First-principles data

[rev-vdW-DF2] A15 Mo3Sn in Pm-3n, Mg substituting for Mo, 1 in 24 (remark: doubtful: it includes the strain energy of another functional's geometry): substitution energy = 1.03 eV
[SCAN+rVV10] KNa2BiBr6 in R3, neutral K interstitial, 30-atom cell, from the pure elements (remark: doubtful: it includes the strain energy of another functional's geometry): formation energy = -1.09 eV
[WC] Cs3O4Os in I4/mmm, no. 139, neutral cesium-site vacancy (4-fold site), supercell of 32 atoms: density of states within about 0.4 eV of the Fermi level = 0.483 states/eV per atom, spin polarisation near the Fermi level = 35.94 %, net spin moment of the cell = 2.805 μB, largest spin moment on one atom = 0.520 μB
[HSE06] S2Sb, selenium incorporated on the sulfur sublattice (next to 1 Sb) in a sheet, substitution level 1/20 (remark: doubtful: the cells may differ in a second way, such as a distortion that only some of them made, so their differences needn't come from the stated change): ionization energy = 5.40 eV
[LDA] K6O2Se in P-31m, no. 162, (11-20) slab, d_slab = 13.8 Å: ionization energy = 1.97 eV
[r²SCAN] FeScSi in I4/mmm, no. 139 (remark: without LO-TO splitting): highest zone-center phonon = 407 cm⁻¹
[PBEsol+DMFT] CaTiSeO6 in P312: largest lasting moment of a d shell in the paramagnet = 0.038 μB, largest instantaneous moment of a d shell = 1.147 μB
[vdW-DF3-opt2] GeSeTe in C2/m, no. 12: density of states within about 0.2 eV of the Fermi level = 0.435 states/eV per atom
[HSE06] ordered SnPtS0.5Se3.5 in Cm, no. 8: calculated band gap = 1.02 eV
[r²SCAN] GeSi4C2 in Cm, neutral Si vacancy (site 6 of 8), 42-atom cell (remark: doubtful: the result may have an error that comes from the set-up or the analysis): mean outward shift of the defect site's first shell of neighbours = 0.180 Å
[r²SCAN] Ca2Fe2Ge2N in C2/m, no. 12, (010) slab, d_slab = 5.9 Å: density of states within about 0.2 eV of the Fermi level = 0.363 states/eV per atom, spin polarisation near the Fermi level = 41.00 %, largest spin moment on one atom = 2.620 μB
[PET-OMAD-S (machine-learned potential)] ordered Sr2InAu3Sn3.5Ge0.5 in I-42m, no. 121 (remark: doubtful: the cell and its end members may not have kept one structure): energy of mixing from Sr2InAu3Sn4 and Sr2InAu3Ge4 in the P-4m2 structure = 8.557 meV/atom
[PBEsol] CdCo2F6 in P-31m, no. 162, (10-10) slab, d_slab = 9.0 Å: calculated band gap = 0.16 eV
[PBEsol] As2CoFePd2 in P-4m2, no. 115: bulk modulus = 186 GPa
[r2SCAN+SOC] AlMo4Nb2Ti in R-3m, no. 166: density of states within about 0.2 eV of the Fermi level = 0.894 states/eV per atom
[r²SCAN] BaPt2Cd4 in P42/mnm, In substituting for Cd, 1 in 16: density of states within about 0.4 eV of the Fermi level = 0.337 states/eV per atom
[PBEsol+DMFT] chalcopyrite ZnSnAs2 in I-42d, Nb substituting for Sn, 1 in 8: largest lasting moment of a d shell in the paramagnet = 0.911 μB, largest instantaneous moment of a d shell = 1.845 μB
[optB88-vdW] HfPt2 in I4/mmm, no. 139, (101) slab, d_slab = 12.7 Å: density of states within about 0.2 eV of the Fermi level = 0.460 states/eV per atom
[HSE06] CaMgF4 in P4/mmm: density = 3.283 g/cm³, mean distance to the nearest neighbour = 2.224 Å, mean distance from Ca to its 8 nearest neighbours = 2.315 Å, mean distance from Mg to its 8 nearest neighbours = 2.205 Å
[r2SCAN+SOC] TeTi5 in Cmmm, no. 65, (100) slab, d_slab = 4.0 Å: work function = 3.84 eV
[r2SCANh] K2Mn3S4 in P2/c, neutral H interstitial, 36-atom cell (remark: not the ground state): calculated widest gap near the Fermi level = 1.626 eV, calculated gap between filled and empty levels = 1.626 eV, net spin moment of the cell = 59 μB, largest spin moment on one atom = 4.462 μB
[HISS] CoCu4Pt3 in P-1, no. 2: density of states within about 0.4 eV of the Fermi level = 0.238 states/eV per atom, spin polarisation near the Fermi level = -4.11 %, largest spin moment on one atom = 2.391 μB
[v2-sregTM] Mo2TaW in P4/mmm, no. 123, (110) slab, d_slab = 9.0 Å: work function = 4.72 eV
[HSE06] orthorhombic antiperovskite OSiSr3, (001) slab, d_slab = 3.5 Å: ionization energy = 2.66 eV